First-principles data

DFT (r2SCAN) gives BiRhTiO6 (P312) (at 300 K) a cubic forces at classical thermal displacements percent of harmonic of 16, a four phonon percent of heat carrying phonons scattering of 6 and a tunnelling percent of conductivity of 5.
DFT (r2SCAN) gives Hf2Si (No. 140) a states at Fermi level with spin-orbit coupling of 0.38 per eV per atom and a cohesive energy with spin-orbit coupling of 6.36 eV/atom.
r2SCAN + SOC gives electrons as charge carriers in Ag2MgP2S6 (No. 15) a Seebeck coefficient at 900 K (doping 1e+18 per cm³) of -623 μV/K, a Seebeck coefficient at 900 K (doping 1e+19 per cm³) of -426 μV/K, a Seebeck coefficient at 900 K (doping 1e+20 per cm³) of -234 μV/K and a Seebeck coefficient at 900 K (doping 1e+21 per cm³) of -87 μV/K.
r2SCAN + SOC predicts that electrons in Bi2Sn3Se6 (R-3m) (remark: The undoped crystal's own electrons and holes change the coefficient by 10 μV/K or more up to 10²⁰ per cm³ at 300 K, up to 10²⁰ at 600 K and up to 10²⁰ at 900 K, and the second set's often at heavier doping and lower temperature too. Those values, of which some even have their sign reversed, hang on the overlap, and on giving electrons and holes the same relaxation time. r2SCAN can close a real gap. HSE06 gives these bands a gap of 0.06 eV) has a Seebeck coefficient at 300 K (doping 1e+18 per cm³) of 102 μV/K, a Seebeck coefficient at 300 K (doping 1e+19 per cm³) of 64 μV/K and a Seebeck coefficient at 300 K (doping 1e+20 per cm³) of -86 μV/K.